SrMg2Si2 [I4/mmm, No. 139] (elements: Mg and Sr) was studied in r2SCAN meta-GGA, where its lowest Mg–Sr antisite pair formation energy equals 3.36 eV.
Within r2SCAN meta-GGA, RhPdP(201) [Pnma, No. 62] is found to have an electron work function of 4.84 eV.
Within r2SCAN+U+rVV10, the (001) surface of NaCa6MnW8O32 [P1] (on: anion) is found to have a H adsorption energy at an anion site of -1.25 eV.
CaFe4(AsO4)2(SO4)4 [P-1] was studied in r2SCAN+rVV10, where its mass per unit volume equals 3.45 g/cm³, its ΔE vs. competing phases equals 29 meV/atom and its cohesive energy Ec equals 4.77 eV per atom.
LiNi4CoO6 [C2/m] was studied in r2SCAN+rVV10, where its magnetic moment per atom equals 0.00 μ_B/atom.
Within r2SCAN meta-GGA, Ba6In2O8(O2) [I4/m, No. 87] is found to have a mass per unit volume of 5.86 g/cm³, a ΔE vs. competing phases of 19 meV/atom and a cohesive energy Ec of 4.94 eV per atom.
Hf5NbC6 [P3112, No. 151] was studied in r2SCAN meta-GGA, where its magnetic moment per atom equals 0.00 μ_B/atom.
TlGd4Al3Ta2O16 [Pc, No. 7] was studied in r2SCAN+rVV10, where its formation energy equals -3.39 eV per atom.